First-principles data

gas-phase reaction ReCl(CO)5 → ReCl(CO)4 + CO by CCSD(T)//PBE0-D3(BJ) (remark: not checked against measurements) => bond dissociation enthalpy at 298 K 119.3 kJ/mol
gas-phase reaction SiH3Et → SiH3 + Et by ωB97M-V//PBE0-D3(BJ) => bond dissociation enthalpy at 298 K 357.7 kJ/mol, Gibbs energy of reaction at 298 K and 1 bar 306 kJ/mol, Gibbs energy of reaction at 500 K and 1 bar 270 kJ/mol, Gibbs energy of reaction at 700 K and 1 bar 235 kJ/mol
gas-phase reaction Nb(nPr)Cl4 → NbCl4 + nPr by r2SCAN-D4//PBE0-D3(BJ) (remark: not checked against measurements) => bond dissociation enthalpy at 298 K 151.8 kJ/mol
gas-phase reaction Si(tBu)Cl3 → SiCl3 + tBu by PBE0-D3(BJ) => bond dissociation enthalpy at 298 K 335.7 kJ/mol, reaction entropy at 298 K and 1 bar 211 J/(mol K)
gas-phase reaction In(mmp)3 → In(mmp)2 + mmp, mmp: 1-methoxy-2-methyl-2-propoxo by PBE0-D3(BJ) (remark: not checked against measurements) => bond dissociation enthalpy at 298 K 335.2 kJ/mol, reaction entropy at 298 K and 1 bar 229 J/(mol K)
gas-phase reaction BH3(PMe3) → BH3 + PMe3 by CCSD(T)//PBE0-D3(BJ) => bond dissociation enthalpy at 298 K 156.2 kJ/mol
gas-phase reaction AlEt3(thf) → AlEt3 + THF, thf: tetrahydrofuran by PBE0-D3(BJ) (remark: this method missed its lab check) => bond dissociation enthalpy at 298 K 92.8 kJ/mol, reaction entropy at 298 K and 1 bar 174 J/(mol K)
gas-phase reaction Ru(dmbd)(CO)3 → Ru(dmbd)(CO)2 + CO, dmbd: 2,3-dimethylbutadiene by r2SCAN-D4//PBE0-D3(BJ) (remark: this method missed its lab check) => bond dissociation enthalpy at 298 K 186.3 kJ/mol
the gas-phase reaction SnCl(OH)3 → SnCl(OH)2 + OH by PBE0-D3(BJ) (remark: not checked against measurements) => bond dissociation enthalpy at 298 K 347.4 kJ/mol, reaction entropy at 298 K and 1 bar 145 J/(mol K)
the gas-phase reaction PtMe2(PMe3)2 → PtMe(PMe3)2 + Me by CCSD(T)//PBE0-D3(BJ) (remark: not checked against measurements) => bond dissociation enthalpy at 298 K 285.6 kJ/mol
gas-phase reaction InCl2(OMe) → InCl2 + OMe by PBE0-D3(BJ) (remark: not checked against measurements) => bond dissociation enthalpy at 298 K 257.7 kJ/mol, reaction entropy at 298 K and 1 bar 156 J/(mol K)
gas-phase reaction ReF3 → ReF2 + F by r2SCAN-D4//PBE0-D3(BJ) => bond dissociation enthalpy at 298 K 455.9 kJ/mol
gas-phase reaction Ni(EtCp)2 → Ni(EtCp) + EtCp by PBE0-D3(BJ) (remark: not checked against measurements) => bond dissociation enthalpy at 298 K 342.6 kJ/mol, reaction entropy at 298 K and 1 bar 205 J/(mol K)
gas-phase reaction InH2I → InHI + H by ωB97M-V//PBE0-D3(BJ) (remark: not checked against measurements) => bond dissociation enthalpy at 298 K 288.9 kJ/mol, Gibbs energy of reaction at 298 K and 1 bar 253 kJ/mol, Gibbs energy of reaction at 500 K and 1 bar 229 kJ/mol, Gibbs energy of reaction at 700 K and 1 bar 204 kJ/mol
gas-phase reaction LaPh3 → LaPh2 + Ph by ωB97M(2)//PBE0-D3(BJ) (remark: not checked against measurements) => bond dissociation enthalpy at 298 K 324.4 kJ/mol
gas-phase reaction Cu(hfac)(PEt3) → Cu(hfac) + PEt3, hfac: hexafluoroacetylacetonato by r2SCAN-D4//PBE0-D3(BJ) (remark: this method missed its lab check) => bond dissociation enthalpy at 298 K 231.4 kJ/mol
gas-phase reaction TeMe(SiH3) → TeMe + SiH3 by CCSD(T)//PBE0-D3(BJ) (remark: spin-orbit coupling is treated only roughly) => bond dissociation enthalpy at 298 K 254.3 kJ/mol
gas-phase reaction ZrCp(NH2)3 → ZrCp(NH2)2 + NH2 by r2SCAN-D4//PBE0-D3(BJ) (remark: not checked against measurements) => bond dissociation enthalpy at 298 K 379.1 kJ/mol
gas-phase reaction BHEt2 → BEt2 + H by ωB97M-V//PBE0-D3(BJ) (remark: not checked against measurements) => bond dissociation enthalpy at 298 K 437.4 kJ/mol, Gibbs energy of reaction at 298 K and 1 bar 403 kJ/mol, Gibbs energy of reaction at 500 K and 1 bar 378 kJ/mol, Gibbs energy of reaction at 700 K and 1 bar 352 kJ/mol
gas-phase reaction SiH(NMe2)3 → Si(NMe2)3 + H by CCSD(T)//PBE0-D3(BJ) => bond dissociation enthalpy at 298 K 396.4 kJ/mol
gas-phase reaction Li(thd) → Li + thd, thd: 2,2,6,6-tetramethyl-3,5-heptanedionato by r2SCAN-D4//PBE0-D3(BJ) (remark: not checked against measurements) => bond dissociation enthalpy at 298 K 475.6 kJ/mol
gas-phase reaction BiH2Me → BiH2 + Me by PBE0-D3(BJ) (remark: not checked against measurements) => bond dissociation enthalpy at 298 K 202.2 kJ/mol, reaction entropy at 298 K and 1 bar 143 J/(mol K)
gas-phase reaction PMe → P + Me by r2SCAN-D4//PBE0-D3(BJ) => bond dissociation enthalpy at 298 K 265.8 kJ/mol
gas-phase reaction AsMe2(hmds) → AsMe2 + hmds, hmds: bis(trimethylsilyl)amido by PBE0-D3(BJ) (remark: not checked against measurements) => bond dissociation enthalpy at 298 K 283.6 kJ/mol, reaction entropy at 298 K and 1 bar 218 J/(mol K)